First-principles data

[DFT (r2SCAN)] Pd₄VZr₂As₄ in Pm: worst-axis resistivity scaling figure of merit ρ_0 × λ = 131 ×10⁻¹⁶ Ω m²
[DFT (r2SCAN)] Sc3TiRu4 in R-3m: worst-axis resistivity scaling figure of merit ρ_0 × λ = 8.31 ×10⁻¹⁶ Ω m²
[r2SCAN+rVV10] Sr2TlN in Cmcm: worst-axis resistivity scaling figure of merit ρ_0 × λ = 228 ×10⁻¹⁶ Ω m²
[DFT (r2SCAN)] Mg₁₁Y₃ in Immm: worst-axis resistivity scaling figure of merit ρ_0 × λ = 19.5 ×10⁻¹⁶ Ω m²
[DFT (r2SCAN)] Rh₆FeCr in P4/mmm: worst-axis resistivity scaling figure of merit ρ_0 × λ = 8.42 ×10⁻¹⁶ Ω m², degree of transport spin polarisation = -7 %
[DFT (r2SCAN)] AlNi₆Zr in P4/mmm: worst-axis resistivity scaling figure of merit ρ_0 × λ = 22.9 ×10⁻¹⁶ Ω m², degree of transport spin polarisation = 5 %
[DFT (r2SCAN)] Zr3NiIr2ZnIn2 in Amm2: worst-axis resistivity scaling figure of merit ρ_0 × λ = 45.8 ×10⁻¹⁶ Ω m²
[DFT (r2SCAN)] Pd₈TiGe₂ in C2/m: worst-axis resistivity scaling figure of merit ρ_0 × λ = 42.8 ×10⁻¹⁶ Ω m²
[DFT (r2SCAN)] Rh₅MgSc₆ in Immm: worst-axis resistivity scaling figure of merit ρ_0 × λ = 19.6 ×10⁻¹⁶ Ω m²
[DFT (r2SCAN)] Hf2Co5ZnB2 in P4/mbm: worst-axis resistivity scaling figure of merit ρ_0 × λ = 156 ×10⁻¹⁶ Ω m²
[DFT (r2SCAN)] CaNb4O6 in P4/mmm: worst-axis resistivity scaling figure of merit ρ_0 × λ = 23.4 ×10⁻¹⁶ Ω m²
[DFT (r2SCAN)] V4MnRh5 in P4/mmm: worst-axis resistivity scaling figure of merit ρ_0 × λ = 13.0 ×10⁻¹⁶ Ω m², degree of transport spin polarisation = -5 %
[DFT (r2SCAN)] Zr₂Hf₂O in P4/mmm: worst-axis resistivity scaling figure of merit ρ_0 × λ = 11.6 ×10⁻¹⁶ Ω m²
[DFT (r2SCAN)] BiIn₂Au₃ in Cmcm: worst-axis resistivity scaling figure of merit ρ_0 × λ = 18.6 ×10⁻¹⁶ Ω m²
[DFT (r2SCAN)] Hg₂TcZr₃ in P4/mmm: worst-axis resistivity scaling figure of merit ρ_0 × λ = 18.1 ×10⁻¹⁶ Ω m²
[DFT (r2SCAN)] Rh₃Sc₄ in R-3m: worst-axis resistivity scaling figure of merit ρ_0 × λ = 16.9 ×10⁻¹⁶ Ω m²
[r2SCAN+rVV10] BiY₆Te₅ in C2/m: worst-axis resistivity scaling figure of merit ρ_0 × λ = 18.1 ×10⁻¹⁶ Ω m²
[DFT (r2SCAN)] RuRh2PtGa4 in R-3m: worst-axis resistivity scaling figure of merit ρ_0 × λ = 19.7 ×10⁻¹⁶ Ω m²
[DFT (r2SCAN)] Pt₈SrBaB₂ in P6/mmm: worst-axis resistivity scaling figure of merit ρ_0 × λ = 27.4 ×10⁻¹⁶ Ω m²
[DFT (r2SCAN)] SnRh₂BaP in I4mm: worst-axis resistivity scaling figure of merit ρ_0 × λ = 34.8 ×10⁻¹⁶ Ω m²
[DFT (r2SCAN)] GaPt₃Pd₂ in C2/m: worst-axis resistivity scaling figure of merit ρ_0 × λ = 13.6 ×10⁻¹⁶ Ω m²
[DFT (r2SCAN)] PtPd₆Mg₅ in Immm: worst-axis resistivity scaling figure of merit ρ_0 × λ = 20.3 ×10⁻¹⁶ Ω m²
[DFT (r2SCAN)] PdNi₂Te₂ in C2/c: worst-axis resistivity scaling figure of merit ρ_0 × λ = 21.5 ×10⁻¹⁶ Ω m²
[DFT (r2SCAN)] VTaB₄ in Immm: worst-axis resistivity scaling figure of merit ρ_0 × λ = 15.3 ×10⁻¹⁶ Ω m²